Computed values

At the PET-OMat-S+D3(BJ) (machine-learned potential) level, tetragonal PbK2Br6 (space group I4/m) shows an elastic stiffness coefficient c44 of 7.10 GPa, a ν_VRH of 0.334, a longitudinal sound speed in the polycrystalline material of 2.288 km s⁻¹, a transverse elastic wave velocity in the polycrystal of 1.142 km s⁻¹ and an elastic-constant Debye temperature T_D of 118.7 K.
At the GFN1-xTB (tight binding) level, tetragonal InPd7 (space group I4/mmm) shows an elastic stiffness coefficient c44 of 41.67 GPa, a ν_VRH of 0.397, a longitudinal sound speed in the polycrystalline material of 3.950 km s⁻¹, a transverse elastic wave velocity in the polycrystal of 1.633 km s⁻¹ and an elastic-constant Debye temperature T_D of 218.8 K.